Within TASK, an interfacial N dangling bond backed by two Ga and one Al, with F added, in Si3N4 on the polar faces of Al0.25Ga0.75N (d = 1.0 Å into Al0.25Ga0.75N, interface 2: N-polar Al0.25Ga0.75N(000-1)/Si3N4) (remark: one site in one model; a lower structure may be missing; the passivant doesn't stay bonded at the defect; the defect moves or rebonds away from this site; its depth differs with its charge; the same calculation in HSE06 missed its lab check) is found to have an ε(-1/-2) − E_VBM, Al0.25Ga0.75N of 1.29 eV.